Calculated properties

triclinic zirconium tantalum platinum germanide (ZrTa3Pt2Ge4) [No. 2] / r2SCAN / DOS near EF (about ±0.4 eV) 0.346 states/eV per atom / E − E(Cm ordering) -7.779 meV/atom
hexagonal Al3CuNiPtZr3 [No. 174] / HSE06 / B0 146 GPa
monoclinic C26H12Br4FeO2S12 [No. 15] / r2SCAN+D3(BJ) / shortest H–neighbor distance in the first coordination shell 1.079 angstrom / maximum first-shell bond length around hydrogen 1.083 angstrom
monoclinic Na3TaF8 (sodium octafluorotantalate) [No. 15], under biaxial strain of +2% in the (100) plane, other dimensions fixed / HSE06 / calculated band-gap energy 7.1 eV
CaIr2In7 [I4/mmm] / rev-vdW-DF2 (remark: doubtful: it includes the strain energy of another functional's geometry) / ΔHf -0.2 eV atom⁻¹
BaPdSn2 [Cmcm] / rev-vdW-DF2 (remark: doubtful: it includes the strain energy of another functional's geometry) / ΔHf -0.7 eV atom⁻¹
orthorhombic Al4CuAgPtNi [No. 25] / PBEsol / ΔHf -0.4 eV atom⁻¹
MoCoSi [Pnma] / PBEsol / ΔHf -0.6 eV atom⁻¹
triclinic C6H12Se2 [No. 2] / HSE06+D3 / volume per atom 11 Å³ per atom
IrF4 [Fdd2], +0.5% biaxial strain in the (100) plane / r2SCAN / highest spin moment of any atom 0.697 μ_B / elastic strain energy -0.076 meV/atom / mean biaxial stress (tension positive) 0.255 GPa
cubic intermetallic HgSnBi2 [No. 225] / MACE-MPA-0 (machine-learned potential) / ΔHf 0.1 eV atom⁻¹
trigonal Al4NP2Sb [No. 156], lattice parameters set to Ga4NP2Sb values / LDA / calculated band-gap energy 0.0 eV